First-principles data

At the GGA-PBE level, Co3AuP6 [R-3m] shows a highest spin magnetic moment among all atomic sites of 0.000 μB. According to MACE-MPA-0 (machine-learned potential), TaNb3C3 [R3m] (remark: without LO-TO splitting) has an ω_max(Γ) of 622 cm^-1.